formula	symmetry	case	method	remark	result	measured
BeBiLi	#194	-	GGA-PBE	doubtful	electron effective mass m* 0.33 m₀	-
O2Ti	#154	-	HSEsol	-	computed minimum vertical band gap 5.133 eV	O2Ti (anatase, I41/amd): smallest direct gap = 3.5 eV
ordered W0.25Mo0.75N	#186	-	GGA-PBEsol	-	electronic density of states near the Fermi level (within about 0.4 eV) 0.403 states/eV per atom	-
O5SbTa	#6	at 12 GPa	HSE	-	computed minimum vertical band gap 4.706 eV	-
GdLaO2S	#156	-3% uniaxial strain along [11-20]	MACE-MPA-0 (machine-learned potential)	-	volume per atom 18 Å^3/atom	-
LaZn3Si2	P6/mmm	started as P6/mmm	r²SCAN	-	a 5.625 Å; c 3.969 Å; ρ 5.974 g cm⁻³; average distance from each atom to its closest neighbor 2.678 Å; shortest Zn nearest-neighbor distance 2.564 Å	-
ordered K0.5Na0.5HO	#6	-	HSE06@PBE	-	computed minimum vertical band gap 4.655 eV	-
NNaO3	#155	+2.25% shear strain between [1-100] and [0001]	GGA-PBE	-	E(ε) − E(0) 0.174 meV atom⁻¹; shear component of the stress tensor 0.180 GPa	-
F2INTi2	#47	-	LDA	-	electronic density of states near the Fermi level (within about 0.2 eV) 0.388 states/eV per atom	-
C2Na2Pd	#164	+2.4% biaxial strain in the (0001) plane	LDA	doubtful	⟨ε∞⟩ 8.142; directionally averaged long-wavelength refractive index 2.853	-
ordered Hg0.2Zn0.8S	#160	+2.4% shear strain between [0001] and [11-20]	Stillinger-Weber (force field)	-	E(ε) − E(0) 0.805 meV atom⁻¹; shear component of the stress tensor 0.528 GPa	-
c-BN	-	+2% biaxial strain in the (001) plane, other dimensions held	PBE+D4	-	total (electronic + ionic) dielectric constant 7	unstrained BN (zincblende, F-43m): static permittivity = 7.1